Task: estimate the GGA-PBE result for PtPd [#123] (using the PtAu cell parameters).
Answer: second-order elastic constant C33 155.6 GPa and second-order elastic constant C44 35.14 GPa

Q: What does GGA-PBE give for SnSiO4 [C2221]?
A: The εs is 5.3.

Q: What does GFN1-xTB (tight binding) give for Sn2GeSi [#160]?
A: The V/N is 27.9 Å³ per atom.

Q: What does GGA-PBE give for SrScCu10 [P6/mmm] (+3% uniaxial strain along [0001])?
A: The V/N is 15.5 Å³ per atom.

Q: What does HSEsol give for HgZn3S3Te [#8]?
A: The computed minimum direct band gap is 0.847 eV.

Task: estimate the B3LYP result for magnesium sulfide [#186] (+2% (0001) biaxial strain, out-of-plane dimension fixed).
Answer: computed energy gap 4.72 eV

Task: estimate the GGA-PBE result for AuAgMg2 [#225].
Answer: V/N 18.2 Å³ per atom

Task: estimate the BLYP result for wurtzite HgTe [P63mc] (+2.4% biaxial strain in the (11-20) plane).
Answer: minimum optical phonon frequency ω_min at the Γ point (imaginary modes negative) 21.85 cm⁻¹